DFT results

Formula	Space group	Theory	Result
Rb2K3TeO6	C2/m	DFT-r2SCAN	mean Bader charge (Rb) 0.83 e; mean Bader charge (K) 0.84 e; mean Bader charge (Te) 3.36 e; mean Bader charge (O) -1.26 e
CuIn4AlSe8	P-42m	r²SCAN+rVV10	mean Bader charge (Cu) 0.40 e; mean Bader charge (In) 1.11 e; mean Bader charge (Al) 2.21 e; mean Bader charge (Se) -0.88 e